Calculated properties

Task: estimate the DFT-r2SCAN result for the 96 O atoms in low-density a-InGaZnO4 model with ρ = 4.75 g·cm⁻³ (defect-free, quenched sample 5) (remark: such values missed their lab check; a learned potential made the glass).
Answer: mean absolute ¹⁷O quadrupolar coupling constant C_Q over all sites 3.96 MHz, average absolute ¹⁷O NQCC (C_Q) across the 66 sites bonded to 3 metal cations 4.65 MHz and average absolute ¹⁷O NQCC (C_Q) across the 30 sites bonded to 4 metal cations 2.44 MHz